| Crystal | Space group | Method | Remark | Average electron effective mass [m_0] |
|---|---|---|---|---|
| MgBeGe2As4 | I-4 | r2SCAN+rVV10+SOC | - | 0.21 |
| Cu2HgCl3I | P1 | DFT-PBEsol | - | 0.22 |
| NaAsS2 | C2/c | DFT-r2SCAN | - | 0.40 |
| LuBiO4 | P2/c | DFT-r2SCAN | - | 0.29 |
| BaSrTiSe4 | P21/m | DFT (LDA) | - | 1.70 |
| InAl2NP2 | I-4m2 | DFT-PBEsol | - | 0.08 |
| Sc2In2Al3N7 | R3m | r2SCAN+D3(BJ)-ATM | - | 0.59 |
| Ca2GeTe2F2 | P-4m2 | DFT-r2SCAN | - | 1.63 |
| TlNbO4 | P2/c | DFT-r2SCAN | - | 0.88 |
| LiInP | P-3m1 | DFT-r2SCAN | - | 0.35 |
| KMgBiCl6 | P312 | PBEsol+D3 | - | 1.15 |
| Cd3PbS3Te | P3m1 | DFT-PBEsol | - | 0.21 |
| TaNbCo2SiGe | I-4 | WC | - | 0.25 |
| Zn2ScGa3O8 | R-3m | TASK | - | 0.32 |
| Bi4SSe5 | C2/m | r2SCAN+D3(BJ) | - | 0.19 |
| SnGeSi4 | I-4m2 | GAM | - | 0.30 |
| magnesium orthogermanate | P-3m1 | r2SCAN+D3(BJ) | - | 0.40 |
| CsNa2Bi | R-3m | DFT-r2SCAN | - | 0.08 |
| Rb3NaCuI5 | Imm2 | r2SCAN+rVV10 | - | 0.31 |
| Na5LiTePo2 | Imm2 | DFT-r2SCAN | - | 0.20 |
| Na2MnGeS4 | I-4 | r2SCAN+rVV10 | - | 2.14 |
| Ca2AsN3 | Cmc21 | DFT-PBEsol | doubtful | 0.93 |
| K3RbTl4S4 | P3m1 | DFT-r2SCAN | - | 0.31 |
| CaHgI2 | R-3m | rev-vdW-DF2 | - | 0.87 |
| Be2CdZn3Te6 | P3m1 | DFT-PBEsol | - | 0.12 |
| AgZn2AlTe4 | I-42m | DFT-PBEsol | - | 0.09 |
| Be2CdZn2Te5 | R3m | optB88-vdW | - | 0.11 |
| Zn2SiO4 | I-42m | DFT-HSE06 | - | 0.38 |
| BiInF4 | C2/c | DFT-r2SCAN | - | 0.61 |
| Hf2SnZrSe8 | P3m1 | DFT (LDA) | - | 0.45 |
| Ca2Ge2TeSe3 | Pm | DFT-r2SCAN | - | 0.27 |
| Cu2InAlS4 | I-42m | DFT (LDA) | - | 0.12 |